First-principles data

Calculations on the reaction O-SiH2(NEt2)* + NH2 → O-SiH2(NEtCHMe)* + NH3 (hydrogen abstraction by a radical; following O-H* + SiH2(NEt2)2 → O-SiH2(NEt2)* + HNEt2; the grafted Si is bonded to one O of the surface) on α-cristobalite SiO$_{2}$(101) surface with 4.9 single silanol groups/nm² (cell area 1.63 nm²) with rev-vdW-DF2//r2SCAN+rVV10 (remark: not checked against measurements; depends by tenths of an eV on whether the radical is hydrogen-bonded; depends on whether the radical takes a hydrogen bond) yield an E$_{act}$ (adsorbed reactants → TS) of 0.17 eV. Calculations on the etch step F2(g) → F (on a further Si) + F (on the site's own Si), with the surface's Si-Si (the named bond) parted (the first reaction of F2 near the Si-Si back bond of (*O)(*Si)(*SiF)SiF; O inserted in one of its back bonds) on Si(100)(2×1) with two F atoms per dimer (one on each Si) (cell area 1.18 nm²) with r2SCAN+rVV10 (remark: this method missed its lab check on barriers; another bond may react more easily; no saddle was found; the barrier from the intact adsorbed state is unknown) yield a barrier height above the first point on the reaction path of 0.00 eV.